Simulation summary

According to optB86b-vdW, In substituting for Au in Be12Au (I4/mmm) (1 in 4) has a near-Fermi-level density of states (DOS, window half-width ≈ 0.4 eV) of 0.253 states/eV per atom. According to HSE06 hybrid DFT, Ge at the Sn position in SnBePAs (I212121, orthorhombic) (site fraction 1/8) (remark: doubtful: it includes the strain energy of another functional's geometry) has a substitutional energy of 0.07 eV. According to HSE06 hybrid DFT, a neutral Y vacancy in YScCu (P31m) (27-atom cell, from the pure elements) (remark: doubtful: it includes the strain energy of another functional's geometry) has an energy of formation of 2.97 eV. At the r2SCAN meta-GGA level, Pt10AlTiP2 (I4/mmm, tetragonal) shows a formation energy per atom of -0.69 eV atom⁻¹. According to r2SCAN+D3(BJ), ordered Hf1.5Zr0.5SnS2Se4 (Cm, monoclinic) (remark: doubtful) has a CBM effective mass of 0.47 m_e. At the DFT-LDA level, the (100) surface of CeCu2Si2 (I4/mmm) (6.0 Å film) shows an E_vac − E_F of 4.20 eV. At the r2SCAN meta-GGA level, a neutral Ge-on-Nb antisite in NbPtGe (P-6m2) (36-atom cell) shows a near-Fermi-level density of states (DOS, window half-width ≈ 0.4 eV) of 0.569 states/eV per atom. At the MGGAC level, a (110) slab of Ta2Ba2O7 (C2/m, monoclinic) (12.4 Å thick film) shows a CBM depth below vacuum of 1.70 eV. According to WC, a (001) slab of NiIr (I41/amd, tetragonal) (11.2 Å thick film) has a near-Fermi-level density of states (DOS, window half-width ≈ 0.2 eV) of 1.474 states/eV per atom. At the r2SCAN meta-GGA level, a (100) slab of Sn4PbS5 (I4, tetragonal) (18.3 Å thick film) shows an IP of 4.56 eV. According to mBEEF, Se at the Te position in K2TeBr4I2 (I4/m, tetragonal) (site fraction 1/4) (remark: doubtful: it includes the strain energy of another functional's geometry) has a substitutional energy of 1.52 eV. At the r2SCAN meta-GGA level, YTlSSe (P63mc) shows a formation energy per atom of -1.69 eV atom⁻¹.